Simulation summary

crystal; system; theory; remark; change in E_ads with respect to the pristine surface (positive = less strongly bound) [eV]
CH₃ on Ru(0001) in the presence of preadsorbed Cp (1.3 × 10¹⁴ cm⁻²); A = 1.59 nm²; r2SCAN+rVV10//rev-vdW-DF2; "the same calculation in rev-vdW-DF2 missed its lab check on clean surfaces; the clean surface's cell may differ in width"; 0.11